Relaxed structures from a DFT study of Al(C2H5)3 adsorbed on Al-terminated θ-CuAl2(001) precovered with 1.1 hfac per nm²

They can include metastable forms and reference structures, such as a clean host or a free molecule. Learned potentials proposed many of the starting structures, and made any amorphous part.

A slab (Al81C16Cu30F12H17O4), relaxed in rev-vdW-DF2 with the first 60 atoms held:
160
Lattice="13.5152 0 0 0 13.5152 0 0 0 27.5" pbc="T T F"
Al 2.275 0.068 6
Al 5.474 0.428 6
Al 13.447 2.275 6
Al 3.131 2.635 6
Al 7.681 2.771 6
Al 10.88 3.131 6
Al 5.338 4.978 6
Al 8.537 5.338 6
Al 13.087 5.474 6
Al 2.771 5.834 6
Al 10.744 7.681 6
Al 0.428 8.041 6
Al 4.978 8.177 6
Al 8.177 8.537 6
Al 2.635 10.384 6
Al 5.834 10.744 6
Al 10.384 10.88 6
Al 0.068 11.24 6
Al 8.041 13.087 6
Al 11.24 13.447 6
Cu 0 0 7.218
Cu 9.461 1.352 7.218
Cu 5.406 2.703 7.218
Cu 1.352 4.055 7.218
Cu 10.812 5.406 7.218
Cu 6.758 6.758 7.218
Cu 2.703 8.109 7.218
Cu 12.164 9.461 7.218
Cu 8.109 10.812 7.218
Cu 4.055 12.164 7.218
Al 3.987 0.924 8.435
Al 7.186 1.284 8.435
Al 11.736 1.419 8.435
Al 1.419 1.779 8.435
Al 9.393 3.627 8.435
Al 12.591 3.987 8.435
Al 3.627 4.122 8.435
Al 6.826 4.482 8.435
Al 1.284 6.33 8.435
Al 4.482 6.69 8.435
Al 9.033 6.826 8.435
Al 12.232 7.186 8.435
Al 6.69 9.033 8.435
Al 9.889 9.393 8.435
Al 0.924 9.529 8.435
Al 4.122 9.889 8.435
Al 12.096 11.736 8.435
Al 1.779 12.096 8.435
Al 6.33 12.232 8.435
Al 9.529 12.591 8.435
Cu 0 0 9.653
Cu 9.461 1.352 9.653
Cu 5.406 2.703 9.653
Cu 1.352 4.055 9.653
Cu 10.812 5.406 9.653
Cu 6.758 6.758 9.653
Cu 2.703 8.109 9.653
Cu 12.164 9.461 9.653
Cu 8.109 10.812 9.653
Cu 4.055 12.164 9.653
Al 13.38 2.282 10.749
Al 3.1 2.577 10.748
Al 2.265 0.04 10.831
Al 5.491 0.416 10.809
Al 7.708 2.851 10.813
Al 5.219 5.042 10.779
Al 13.093 5.51 10.788
Al 4.953 8.16 10.841
Al 5.807 10.704 10.776
Al 0.087 11.206 10.795
Al 11.209 13.383 10.816
Al 10.815 3.138 10.894
Al 8.557 5.396 10.907
Al 10.755 7.656 10.863
Al 0.448 8.044 10.875
Al 8.182 8.528 10.859
Al 2.651 10.364 10.886
Al 10.373 10.826 10.865
Al 8.059 13.074 10.873
Al 2.658 5.884 10.982
Cu 2.716 8.114 12.028
Cu 5.388 2.767 12.139
Cu 1.324 4.062 12.092
Cu 6.728 6.776 12.129
Cu 12.18 9.402 12.142
Cu 0.001 13.474 12.088
Cu 9.445 1.329 12.191
Cu 10.784 5.366 12.166
Cu 8.117 10.813 12.167
Cu 4.02 12.141 12.155
Al 7.088 1.2 13.009
Al 11.815 1.392 13.042
Al 12.621 3.907 13.041
Al 6.903 4.489 12.979
Al 6.461 9.164 13.039
Al 11.979 11.724 13.019
Al 3.884 0.967 13.073
Al 1.364 1.803 13.097
Al 3.533 4.055 13.064
Al 12.393 7.03 13.085
Al 9.852 9.221 13.098
Al 1.714 12.016 13.077
Al 6.267 12.219 13.085
Al 0.894 9.55 13.272
Al 8.98 6.779 13.383
Al 4.62 7.029 13.413
Al 9.363 12.601 13.403
Al 9.699 3.415 13.505
Al 3.86 9.882 13.488
Al 1.39 6.833 13.856
O 3.923 5.421 14.184
O 8.2 4.264 14.319
O 1.497 8.556 14.741
C 8.599 5.519 15.022
C 2.967 6.245 15.018
H 8.337 0.1 15.082
O 10.566 3.24 15.082
C 2.885 8.866 15.103
C 3.705 7.576 15.178
F 6.245 5.683 15.41
H 7.614 11.013 15.448
H 12.456 9.164 15.458
Al 10.96 12.086 15.539
H 0.521 13.202 15.481
C 8.904 12.796 15.575
H 11.824 1.012 15.708
C 9.835 5.393 15.831
F 13.028 4.186 15.913
C 10.669 4.337 15.852
F 2.378 4.151 15.989
C 7.472 5.869 15.984
H 4.408 7.589 16.025
H 10.046 9.698 16.032
C 7.912 11.786 16.175
C 12.031 0.082 16.276
C 2.736 5.445 16.279
F 2.122 10.777 16.314
F 7.551 7.17 16.367
C 2.849 9.624 16.411
C 10.873 10.311 16.44
C 0.027 13.413 16.447
H 9.374 13.4 16.38
H 10.047 6.241 16.486
C 12.169 9.492 16.471
H 6.994 12.285 16.525
C 11.908 4.324 16.711
F 4.114 9.983 16.779
H 0.509 0.797 16.866
H 13.019 10.066 16.871
F 1.736 5.992 17.007
H 8.345 11.256 17.033
F 7.458 5.121 17.113
F 3.824 5.357 17.089
H 12.078 8.581 17.085
H 0.265 12.57 17.112
H 11.574 0.283 17.268
F 12.072 5.45 17.43
F 2.319 8.926 17.448
H 10.562 10.55 17.477
F 11.925 3.274 17.563

A slab (Al81C16Cu30F12H17O4), relaxed in rev-vdW-DF2 with the first 60 atoms held:
160
Lattice="13.5152 0 0 0 13.5152 0 0 0 27.5" pbc="T T F"
Al 2.275 0.068 6
Al 5.474 0.428 6
Al 13.447 2.275 6
Al 3.131 2.635 6
Al 7.681 2.771 6
Al 10.88 3.131 6
Al 5.338 4.978 6
Al 8.537 5.338 6
Al 13.087 5.474 6
Al 2.771 5.834 6
Al 10.744 7.681 6
Al 0.428 8.041 6
Al 4.978 8.177 6
Al 8.177 8.537 6
Al 2.635 10.384 6
Al 5.834 10.744 6
Al 10.384 10.88 6
Al 0.068 11.24 6
Al 8.041 13.087 6
Al 11.24 13.447 6
Cu 0 0 7.218
Cu 9.461 1.352 7.218
Cu 5.406 2.703 7.218
Cu 1.352 4.055 7.218
Cu 10.812 5.406 7.218
Cu 6.758 6.758 7.218
Cu 2.703 8.109 7.218
Cu 12.164 9.461 7.218
Cu 8.109 10.812 7.218
Cu 4.055 12.164 7.218
Al 3.987 0.924 8.435
Al 7.186 1.284 8.435
Al 11.736 1.419 8.435
Al 1.419 1.779 8.435
Al 9.393 3.627 8.435
Al 12.591 3.987 8.435
Al 3.627 4.122 8.435
Al 6.826 4.482 8.435
Al 1.284 6.33 8.435
Al 4.482 6.69 8.435
Al 9.033 6.826 8.435
Al 12.232 7.186 8.435
Al 6.69 9.033 8.435
Al 9.889 9.393 8.435
Al 0.924 9.529 8.435
Al 4.122 9.889 8.435
Al 12.096 11.736 8.435
Al 1.779 12.096 8.435
Al 6.33 12.232 8.435
Al 9.529 12.591 8.435
Cu 0 0 9.653
Cu 9.461 1.352 9.653
Cu 5.406 2.703 9.653
Cu 1.352 4.055 9.653
Cu 10.812 5.406 9.653
Cu 6.758 6.758 9.653
Cu 2.703 8.109 9.653
Cu 12.164 9.461 9.653
Cu 8.109 10.812 9.653
Cu 4.055 12.164 9.653
Al 3.12 2.595 10.732
Al 11.229 13.385 10.725
Al 2.26 0.074 10.802
Al 5.532 0.419 10.778
Al 13.35 2.322 10.821
Al 7.708 2.82 10.812
Al 13.06 5.453 10.849
Al 0.4 8.011 10.768
Al 8.232 8.503 10.763
Al 2.572 10.401 10.807
Al 5.835 10.7 10.78
Al 10.401 10.844 10.823
Al 8.056 13.085 10.839
Al 5.396 4.978 10.924
Al 8.545 5.341 10.915
Al 2.804 5.833 10.877
Al 10.788 7.662 10.897
Al 4.984 8.118 10.884
Al 0.017 11.255 10.887
Al 10.759 3.179 10.987
Cu 10.818 5.408 12.037
Cu 9.435 1.347 12.106
Cu 5.447 2.724 12.084
Cu 8.152 10.84 12.13
Cu 4.041 12.182 12.107
Cu 0.017 0.021 12.169
Cu 1.325 4.121 12.165
Cu 6.749 6.71 12.178
Cu 2.728 8.091 12.164
Cu 12.15 9.454 12.196
Al 4.022 0.963 13.01
Al 11.676 1.371 13.009
Al 1.549 1.822 12.995
Al 3.628 4.1 13.012
Al 0.973 6.55 13.044
Al 0.974 9.637 12.983
Al 4.255 9.925 12.994
Al 9.777 12.555 13.008
Al 7.2 1.294 13.12
Al 6.759 9.051 13.077
Al 9.828 9.273 13.062
Al 6.357 12.298 13.071
Al 8.962 6.802 13.302
Al 1.876 12.279 13.274
Al 12.714 4.33 13.445
Al 6.818 4.354 13.429
Al 12.29 11.719 13.433
Al 4.515 6.974 13.462
Al 11.878 7.171 13.554
Al 9.452 4.037 13.791
O 12.059 2.682 14.209
O 4.256 5.285 14.315
O 9.545 5.766 14.739
C 11.04 3.478 14.993
C 5.49 4.838 15.025
O 4.952 7.803 15.004
H 2.347 13.444 15.047
C 10.915 6.089 15.147
C 11.754 4.814 15.206
Al 0.777 10.946 15.32
F 4.221 2.817 15.366
H 12.052 12.893 15.435
H 10.407 10.934 15.496
H 4.072 11.49 15.452
C 2.133 12.514 15.623
H 1.715 7.821 15.747
C 12.385 11.868 15.689
C 5.812 7.205 15.844
F 10.366 1.377 15.91
C 6.115 5.893 15.863
C 5.064 3.725 15.975
F 7.244 9.094 16.001
H 12.438 4.813 16.07
C 10.763 2.659 16.229
C 11.219 11.034 16.236
C 3.452 11.992 16.214
F 6.138 3.032 16.423
F 10.065 7.934 16.396
H 3.005 8.85 16.378
H 1.495 12.949 16.421
C 10.814 6.797 16.477
H 11.531 10.018 16.511
H 6.873 5.542 16.566
C 1.992 8.479 16.589
H 13.046 12.107 16.555
H 4.059 12.811 16.634
C 6.499 8.197 16.748
C 0.969 9.606 16.767
F 12.057 7.168 16.912
F 9.767 3.209 16.959
H 13.488 9.174 16.955
H 3.278 11.261 17.016
F 11.838 2.51 17.054
F 4.381 4.158 17.063
H 10.78 11.507 17.129
F 5.604 8.95 17.435
F 10.263 6.048 17.468
H 2.056 7.842 17.486
F 7.335 7.631 17.633
H 1.208 10.199 17.672

A slab (Al81C16Cu30F12H17O4), relaxed in rev-vdW-DF2 with the first 60 atoms held:
160
Lattice="13.5152 0 0 0 13.5152 0 0 0 27.5" pbc="T T F"
Al 2.275 0.068 6
Al 5.474 0.428 6
Al 13.447 2.275 6
Al 3.131 2.635 6
Al 7.681 2.771 6
Al 10.88 3.131 6
Al 5.338 4.978 6
Al 8.537 5.338 6
Al 13.087 5.474 6
Al 2.771 5.834 6
Al 10.744 7.681 6
Al 0.428 8.041 6
Al 4.978 8.177 6
Al 8.177 8.537 6
Al 2.635 10.384 6
Al 5.834 10.744 6
Al 10.384 10.88 6
Al 0.068 11.24 6
Al 8.041 13.087 6
Al 11.24 13.447 6
Cu 0 0 7.218
Cu 9.461 1.352 7.218
Cu 5.406 2.703 7.218
Cu 1.352 4.055 7.218
Cu 10.812 5.406 7.218
Cu 6.758 6.758 7.218
Cu 2.703 8.109 7.218
Cu 12.164 9.461 7.218
Cu 8.109 10.812 7.218
Cu 4.055 12.164 7.218
Al 3.987 0.924 8.435
Al 7.186 1.284 8.435
Al 11.736 1.419 8.435
Al 1.419 1.779 8.435
Al 9.393 3.627 8.435
Al 12.591 3.987 8.435
Al 3.627 4.122 8.435
Al 6.826 4.482 8.435
Al 1.284 6.33 8.435
Al 4.482 6.69 8.435
Al 9.033 6.826 8.435
Al 12.232 7.186 8.435
Al 6.69 9.033 8.435
Al 9.889 9.393 8.435
Al 0.924 9.529 8.435
Al 4.122 9.889 8.435
Al 12.096 11.736 8.435
Al 1.779 12.096 8.435
Al 6.33 12.232 8.435
Al 9.529 12.591 8.435
Cu 0 0 9.653
Cu 9.461 1.352 9.653
Cu 5.406 2.703 9.653
Cu 1.352 4.055 9.653
Cu 10.812 5.406 9.653
Cu 6.758 6.758 9.653
Cu 2.703 8.109 9.653
Cu 12.164 9.461 9.653
Cu 8.109 10.812 9.653
Cu 4.055 12.164 9.653
Al 13.369 2.303 10.728
Al 7.689 2.802 10.784
Al 8.541 5.352 10.846
Al 13.054 5.493 10.834
Al 2.786 5.81 10.834
Al 0.418 8.049 10.834
Al 8.268 8.464 10.822
Al 2.619 10.378 10.801
Al 5.815 10.677 10.777
Al 10.415 10.928 10.76
Al 0.085 11.233 10.81
Al 8.014 13.088 10.779
Al 11.238 13.475 10.829
Al 2.294 0.125 10.859
Al 5.447 0.435 10.878
Al 3.144 2.667 10.928
Al 10.829 3.16 10.893
Al 5.351 4.946 10.867
Al 4.957 8.113 10.859
Al 10.859 7.652 10.985
Cu 10.76 5.411 12.018
Cu 1.316 4.062 12.113
Cu 8.147 10.715 12.102
Cu 4.052 12.178 12.132
Cu 0.016 13.493 12.138
Cu 9.469 1.388 12.159
Cu 5.374 2.665 12.171
Cu 6.768 6.716 12.156
Cu 2.667 8.096 12.157
Cu 12.249 9.457 12.174
Al 1.342 1.804 13.045
Al 1.061 6.379 12.993
Al 6.586 9.016 13.048
Al 1.726 11.845 12.977
Al 6.403 12.158 13.041
Al 7.208 1.176 13.056
Al 11.79 1.492 13.065
Al 7.024 4.303 13.075
Al 4.425 6.496 13.081
Al 9.976 9.415 13.052
Al 4.129 9.874 13.098
Al 11.987 11.748 13.074
Al 9.479 12.58 13.113
Al 12.577 3.987 13.223
Al 4.188 0.746 13.437
Al 3.541 4.058 13.397
Al 8.852 6.468 13.444
Al 9.646 3.635 13.504
Al 0.861 9.228 13.502
Al 12.054 6.704 13.784
O 9.526 8.096 14.226
O 2.693 1.555 14.329
O 12.008 4.984 14.702
O 5.14 0.581 14.965
C 3.107 2.802 15.037
C 10.515 7.273 15.031
C 10.636 4.656 15.107
C 9.799 5.935 15.196
H 13.357 0.39 15.429
F 0.742 3.025 15.4
H 2.182 7.062 15.39
H 0.026 8.208 15.467
Al 1.301 11.013 15.527
H 12.27 11.56 15.572
C 0.922 8.83 15.65
C 5.203 1.625 15.808
H 3.891 11.166 15.818
F 7.57 1.561 15.875
C 4.333 2.65 15.859
C 1.974 3.192 15.98
H 3.065 8.458 16.017
F 11.15 9.341 16.038
H 9.108 5.909 16.054
C 2.098 7.934 16.06
C 13.139 11.861 16.196
F 11.42 2.738 16.291
F 2.079 4.495 16.343
C 10.729 8.057 16.299
C 10.73 3.91 16.419
C 13.135 13.384 16.377
C 3.024 11.247 16.499
H 4.517 3.455 16.572
H 0.547 9.367 16.551
H 2.954 13.446 16.598
H 12.161 0.243 16.73
C 6.437 1.582 16.672
F 9.486 3.593 16.873
H 0.379 0.198 17.1
F 1.932 2.466 17.124
H 1.967 7.542 17.081
F 11.683 7.479 17.07
F 9.614 8.183 17.066
H 3.13 10.407 17.209
H 12.923 11.372 17.168
C 3.091 12.581 17.263
F 6.495 0.458 17.422
F 11.348 4.606 17.409
F 6.554 2.641 17.494
H 4.061 12.712 17.769
H 2.308 12.64 18.036

A slab (Al81C16Cu30F12H17O4), relaxed in rev-vdW-DF2 with the first 60 atoms held:
160
Lattice="13.5152 0 0 0 13.5152 0 0 0 27.5" pbc="T T F"
Al 2.275 0.068 6
Al 5.474 0.428 6
Al 13.447 2.275 6
Al 3.131 2.635 6
Al 7.681 2.771 6
Al 10.88 3.131 6
Al 5.338 4.978 6
Al 8.537 5.338 6
Al 13.087 5.474 6
Al 2.771 5.834 6
Al 10.744 7.681 6
Al 0.428 8.041 6
Al 4.978 8.177 6
Al 8.177 8.537 6
Al 2.635 10.384 6
Al 5.834 10.744 6
Al 10.384 10.88 6
Al 0.068 11.24 6
Al 8.041 13.087 6
Al 11.24 13.447 6
Cu 0 0 7.218
Cu 9.461 1.352 7.218
Cu 5.406 2.703 7.218
Cu 1.352 4.055 7.218
Cu 10.812 5.406 7.218
Cu 6.758 6.758 7.218
Cu 2.703 8.109 7.218
Cu 12.164 9.461 7.218
Cu 8.109 10.812 7.218
Cu 4.055 12.164 7.218
Al 3.987 0.924 8.435
Al 7.186 1.284 8.435
Al 11.736 1.419 8.435
Al 1.419 1.779 8.435
Al 9.393 3.627 8.435
Al 12.591 3.987 8.435
Al 3.627 4.122 8.435
Al 6.826 4.482 8.435
Al 1.284 6.33 8.435
Al 4.482 6.69 8.435
Al 9.033 6.826 8.435
Al 12.232 7.186 8.435
Al 6.69 9.033 8.435
Al 9.889 9.393 8.435
Al 0.924 9.529 8.435
Al 4.122 9.889 8.435
Al 12.096 11.736 8.435
Al 1.779 12.096 8.435
Al 6.33 12.232 8.435
Al 9.529 12.591 8.435
Cu 0 0 9.653
Cu 9.461 1.352 9.653
Cu 5.406 2.703 9.653
Cu 1.352 4.055 9.653
Cu 10.812 5.406 9.653
Cu 6.758 6.758 9.653
Cu 2.703 8.109 9.653
Cu 12.164 9.461 9.653
Cu 8.109 10.812 9.653
Cu 4.055 12.164 9.653
Al 0.12 11.215 10.718
Al 2.268 0.089 10.826
Al 5.426 0.422 10.849
Al 3.112 2.62 10.796
Al 7.696 2.78 10.827
Al 10.92 3.107 10.768
Al 5.325 4.97 10.827
Al 8.534 5.319 10.81
Al 2.786 5.813 10.756
Al 10.69 7.694 10.771
Al 4.971 8.219 10.822
Al 8.142 8.541 10.837
Al 5.818 10.741 10.798
Al 10.424 10.931 10.818
Al 7.98 13.1 10.781
Al 13.451 2.247 10.874
Al 13.117 5.497 10.852
Al 0.445 8.054 10.898
Al 2.646 10.353 10.881
Al 11.258 13.467 10.892
Cu 13.499 0 12.082
Cu 9.46 1.311 12.12
Cu 5.405 2.711 12.138
Cu 10.835 5.413 12.127
Cu 6.727 6.763 12.137
Cu 2.698 8.114 12.101
Cu 12.155 9.435 12.117
Cu 8.122 10.821 12.139
Cu 1.292 4.003 12.177
Cu 4.009 12.14 12.163
Al 12.462 3.788 13.041
Al 4.432 6.586 13.042
Al 12.267 7.156 13.042
Al 6.504 9.116 13.044
Al 9.834 9.263 13.026
Al 1.685 11.96 13.005
Al 9.596 12.54 13.029
Al 3.808 1 13.056
Al 7.132 1.177 13.052
Al 9.444 3.586 13.109
Al 3.59 4.083 13.124
Al 6.943 4.456 13.083
Al 9.011 6.791 13.124
Al 6.291 12.205 13.125
Al 1.545 6.222 13.181
Al 12.416 11.607 13.172
Al 11.662 1.314 13.4
Al 1.272 1.745 13.364
Al 0.878 9.463 13.376
Al 3.987 9.915 13.378
O 0.178 6.897 14.284
O 11.025 12.242 14.266
O 0.579 1.476 15.026
C 0.646 8.164 14.987
O 3.239 9.701 15.021
C 11.456 13.502 15.006
F 9.09 0.138 15.41
F 11.808 8.404 15.437
C 0.325 0.4 15.748
H 1.191 4.188 15.718
C 1.893 7.857 15.748
H 12.251 4.837 15.798
C 3.012 8.621 15.752
F 2.425 12.788 15.845
C 12.698 13.186 15.771
F 5.214 7.726 15.899
C 10.334 0.228 16.008
C 13.065 8.479 15.996
H 4.11 2.927 16.068
H 3.82 4.67 16.25
H 12.424 3.125 16.254
H 1.856 7.019 16.447
F 10.424 1.462 16.548
F 13.212 9.74 16.474
H 12.65 12.345 16.469
C 12.689 4.15 16.551
C 1.505 13.459 16.598
C 4.256 3.787 16.748
C 0.688 4.325 16.697
C 4.179 8.233 16.654
H 5.345 3.962 16.809
H 0.9 5.375 16.977
F 10.298 12.853 17.031
F 2.186 1.028 17.111
F 13.025 7.648 17.068
F 4.669 9.3 17.314
H 12.16 4.355 17.496
F 3.866 7.286 17.562
F 1.173 12.67 17.627
Al 1.647 3.26 18.067
C 3.608 3.537 18.121
H 4.095 2.679 18.617
H 3.813 4.402 18.779
H 13.305 1.794 19.033
C 0.594 2.397 19.497
H 12.829 4.135 19.942
H 1.214 1.679 20.061
C 13.478 3.416 20.468
H 0.729 4.004 20.997
H 12.858 2.932 21.239

A slab (Al81C16Cu30F12H17O4), relaxed in rev-vdW-DF2 with the first 60 atoms held:
160
Lattice="13.5152 0 0 0 13.5152 0 0 0 30" pbc="T T F"
Al 2.275 0.068 6
Al 5.474 0.428 6
Al 13.447 2.275 6
Al 3.131 2.635 6
Al 7.681 2.771 6
Al 10.88 3.131 6
Al 5.338 4.978 6
Al 8.537 5.338 6
Al 13.087 5.474 6
Al 2.771 5.834 6
Al 10.744 7.681 6
Al 0.428 8.041 6
Al 4.978 8.177 6
Al 8.177 8.537 6
Al 2.635 10.384 6
Al 5.834 10.744 6
Al 10.384 10.88 6
Al 0.068 11.24 6
Al 8.041 13.087 6
Al 11.24 13.447 6
Cu 0 0 7.218
Cu 9.461 1.352 7.218
Cu 5.406 2.703 7.218
Cu 1.352 4.055 7.218
Cu 10.812 5.406 7.218
Cu 6.758 6.758 7.218
Cu 2.703 8.109 7.218
Cu 12.164 9.461 7.218
Cu 8.109 10.812 7.218
Cu 4.055 12.164 7.218
Al 3.987 0.924 8.435
Al 7.186 1.284 8.435
Al 11.736 1.419 8.435
Al 1.419 1.779 8.435
Al 9.393 3.627 8.435
Al 12.591 3.987 8.435
Al 3.627 4.122 8.435
Al 6.826 4.482 8.435
Al 1.284 6.33 8.435
Al 4.482 6.69 8.435
Al 9.033 6.826 8.435
Al 12.232 7.186 8.435
Al 6.69 9.033 8.435
Al 9.889 9.393 8.435
Al 0.924 9.529 8.435
Al 4.122 9.889 8.435
Al 12.096 11.736 8.435
Al 1.779 12.096 8.435
Al 6.33 12.232 8.435
Al 9.529 12.591 8.435
Cu 0 0 9.653
Cu 9.461 1.352 9.653
Cu 5.406 2.703 9.653
Cu 1.352 4.055 9.653
Cu 10.812 5.406 9.653
Cu 6.758 6.758 9.653
Cu 2.703 8.109 9.653
Cu 12.164 9.461 9.653
Cu 8.109 10.812 9.653
Cu 4.055 12.164 9.653
Al 2.277 0.042 10.831
Al 5.48 0.422 10.838
Al 13.391 2.281 10.755
Al 3.106 2.58 10.751
Al 7.701 2.837 10.83
Al 5.223 5.035 10.779
Al 13.095 5.509 10.786
Al 4.957 8.16 10.843
Al 8.19 8.513 10.849
Al 5.808 10.709 10.782
Al 0.109 11.202 10.777
Al 8.024 13.08 10.836
Al 11.223 13.384 10.792
Al 10.831 3.139 10.88
Al 8.556 5.382 10.906
Al 10.762 7.649 10.868
Al 0.452 8.04 10.88
Al 2.667 10.365 10.893
Al 10.387 10.815 10.862
Al 2.667 5.881 10.978
Cu 2.72 8.112 12.028
Cu 1.328 4.068 12.095
Cu 6.732 6.773 12.132
Cu 8.114 10.786 12.138
Cu 0.022 13.477 12.095
Cu 9.447 1.347 12.155
Cu 5.408 2.742 12.156
Cu 10.787 5.362 12.163
Cu 12.188 9.396 12.158
Cu 4.046 12.143 12.166
Al 11.807 1.377 13.031
Al 12.619 3.9 13.047
Al 6.889 4.489 12.992
Al 6.473 9.165 13.045
Al 3.881 0.967 13.082
Al 7.142 1.157 13.067
Al 1.372 1.815 13.101
Al 3.55 4.06 13.061
Al 12.402 7.015 13.084
Al 9.847 9.204 13.09
Al 12.134 11.684 13.107
Al 1.738 12.022 13.08
Al 6.31 12.186 13.136
Al 9.637 12.527 13.074
Al 0.906 9.551 13.272
Al 8.983 6.757 13.394
Al 4.622 7.033 13.414
Al 9.679 3.412 13.472
Al 3.865 9.884 13.489
Al 1.393 6.837 13.864
O 3.927 5.429 14.182
O 8.197 4.247 14.317
O 1.495 8.561 14.745
O 10.591 3.225 15.018
C 8.604 5.493 15.032
C 2.973 6.252 15.02
C 2.884 8.874 15.103
C 3.708 7.585 15.178
F 6.251 5.666 15.408
F 13.04 4.247 15.84
C 10.679 4.294 15.828
C 9.838 5.345 15.842
F 2.391 4.156 15.99
C 7.477 5.839 15.994
H 4.41 7.601 16.027
C 2.746 5.451 16.282
F 2.072 10.758 16.323
F 7.56 7.135 16.388
C 2.849 9.637 16.41
H 10.043 6.168 16.53
C 11.926 4.262 16.671
F 4.108 10.047 16.743
F 1.744 5.995 17.01
F 7.453 5.08 17.113
F 3.834 5.366 17.09
F 12.008 3.144 17.42
F 12.056 5.327 17.479
F 2.376 8.921 17.458
H 13.185 8.681 18.399
H 13.343 7.013 18.975
C 13.262 8.06 19.306
H 0.914 10.981 19.276
H 11.128 7.987 19.758
H 0.703 8.323 19.781
C 12.072 8.286 20.253
C 0.972 11.321 20.32
H 1.598 12.229 20.332
H 12.59 12.385 20.365
H 8.727 9.135 20.815
H 1.522 10.544 20.874
C 13.094 11.569 20.92
Al 11.79 10.086 21.023
H 12.144 7.59 21.113
H 9.678 11.407 21.537
C 9 9.361 21.858
C 10.076 10.456 21.938
H 13.192 11.976 21.945
H 9.348 8.416 22.303
H 8.071 9.642 22.38
H 10.297 10.687 22.998

A slab (Al80C10Cu30F12H2O4), relaxed in rev-vdW-DF2 with the first 60 atoms held:
138
Lattice="13.5152 0 0 0 13.5152 0 0 0 27.5" pbc="T T F"
Al 2.275 0.068 6
Al 5.474 0.428 6
Al 13.447 2.275 6
Al 3.131 2.635 6
Al 7.681 2.771 6
Al 10.88 3.131 6
Al 5.338 4.978 6
Al 8.537 5.338 6
Al 13.087 5.474 6
Al 2.771 5.834 6
Al 10.744 7.681 6
Al 0.428 8.041 6
Al 4.978 8.177 6
Al 8.177 8.537 6
Al 2.635 10.384 6
Al 5.834 10.744 6
Al 10.384 10.88 6
Al 0.068 11.24 6
Al 8.041 13.087 6
Al 11.24 13.447 6
Cu 0 0 7.218
Cu 9.461 1.352 7.218
Cu 5.406 2.703 7.218
Cu 1.352 4.055 7.218
Cu 10.812 5.406 7.218
Cu 6.758 6.758 7.218
Cu 2.703 8.109 7.218
Cu 12.164 9.461 7.218
Cu 8.109 10.812 7.218
Cu 4.055 12.164 7.218
Al 3.987 0.924 8.435
Al 7.186 1.284 8.435
Al 11.736 1.419 8.435
Al 1.419 1.779 8.435
Al 9.393 3.627 8.435
Al 12.591 3.987 8.435
Al 3.627 4.122 8.435
Al 6.826 4.482 8.435
Al 1.284 6.33 8.435
Al 4.482 6.69 8.435
Al 9.033 6.826 8.435
Al 12.232 7.186 8.435
Al 6.69 9.033 8.435
Al 9.889 9.393 8.435
Al 0.924 9.529 8.435
Al 4.122 9.889 8.435
Al 12.096 11.736 8.435
Al 1.779 12.096 8.435
Al 6.33 12.232 8.435
Al 9.529 12.591 8.435
Cu 0 0 9.653
Cu 9.461 1.352 9.653
Cu 5.406 2.703 9.653
Cu 1.352 4.055 9.653
Cu 10.812 5.406 9.653
Cu 6.758 6.758 9.653
Cu 2.703 8.109 9.653
Cu 12.164 9.461 9.653
Cu 8.109 10.812 9.653
Cu 4.055 12.164 9.653
Al 2.277 0.043 10.831
Al 5.48 0.422 10.838
Al 13.391 2.281 10.753
Al 3.106 2.581 10.75
Al 7.702 2.837 10.829
Al 5.225 5.034 10.779
Al 13.096 5.511 10.783
Al 4.957 8.159 10.842
Al 8.188 8.514 10.849
Al 5.807 10.709 10.782
Al 0.109 11.202 10.775
Al 8.025 13.081 10.836
Al 11.224 13.384 10.792
Al 10.83 3.14 10.879
Al 8.555 5.382 10.905
Al 10.759 7.651 10.866
Al 0.453 8.04 10.878
Al 2.667 10.364 10.893
Al 10.386 10.816 10.861
Al 2.669 5.881 10.977
Cu 2.722 8.112 12.027
Cu 1.328 4.07 12.096
Cu 6.73 6.772 12.132
Cu 8.113 10.787 12.138
Cu 0.023 13.476 12.095
Cu 9.448 1.351 12.159
Cu 5.41 2.741 12.156
Cu 10.786 5.365 12.159
Cu 12.187 9.396 12.156
Cu 4.046 12.143 12.166
Al 11.81 1.377 13.029
Al 12.617 3.9 13.042
Al 6.895 4.487 12.99
Al 6.471 9.165 13.045
Al 3.879 0.968 13.08
Al 7.143 1.158 13.067
Al 1.37 1.817 13.102
Al 3.55 4.058 13.06
Al 12.401 7.016 13.08
Al 9.847 9.208 13.089
Al 12.135 11.684 13.106
Al 1.738 12.02 13.078
Al 6.31 12.186 13.135
Al 9.637 12.527 13.073
Al 0.905 9.55 13.265
Al 8.98 6.762 13.388
Al 4.622 7.034 13.415
Al 9.688 3.417 13.477
Al 3.862 9.882 13.492
Al 1.393 6.83 13.856
O 3.927 5.428 14.18
O 8.204 4.25 14.318
O 1.49 8.555 14.736
O 10.615 3.257 15.019
C 8.603 5.502 15.028
C 2.97 6.248 15.018
C 2.877 8.87 15.103
C 3.703 7.583 15.179
F 6.249 5.66 15.403
C 10.694 4.331 15.823
F 13.054 4.285 15.822
C 9.84 5.371 15.835
F 2.399 4.149 15.988
C 7.473 5.844 15.988
H 4.403 7.6 16.029
C 2.749 5.445 16.279
F 2.074 10.764 16.31
F 7.547 7.142 16.378
C 2.828 9.63 16.41
H 10.038 6.2 16.516
C 11.947 4.321 16.659
F 4.086 10.018 16.772
F 1.749 5.984 17.012
F 7.455 5.088 17.11
F 3.841 5.363 17.084
F 12.034 3.221 17.435
F 12.083 5.405 17.441
F 2.319 8.92 17.447
